According to HSE06 ΔSCF on r²SCAN+rVV10 geometries, a C atom (in C9H17N2O3Ti; bonded to 3 H and N; one of 4 alike) of the adsorbed product of the step O-Ti(C5H5)(NMe2)2* + O3 → O-Ti(NMe2)2(C5H5O3)* (earlier: TiCp(NMe2)3 binds at O-H and loses NMe2 as HNMe2) on α-cristobalite SiO2(101) with 4.9 single silanols per nm² (coverage 0.61 per nm²) (remark: not checked against measurements; the product may have lower forms) has a core-level C 1s binding-energy shift (relative to C bonded to 3 H and N in gaseous TiCp(NMe2)3) of 0.62 eV. According to HSE06 ΔSCF on r²SCAN+rVV10 geometries, a C atom (in C2H6HfN; bonded to 3 H and N; one of 2 alike) of the adsorbed product of the step O-H* + (O)2Hf(NMe2)2* → (O)3Hf(NMe2)* + HNMe2 (earlier: Hf(NMe2)4 binds at O-H and loses NMe2 as HNMe2, then the grafted group loses NMe2 as HNMe2 to another O-H) on surface-hydroxylated m-HfO2(-111) (2.3 OH_t and 2.3 OH_br per nm²) (coverage 0.76 per nm²) (remark: not checked against measurements; the product may have lower forms) has a C 1s binding-energy shift relative to gas-phase Hf(NMe2)4 (C bonded to 3 H and N), averaged over 8 atoms of this kind of -0.44 eV.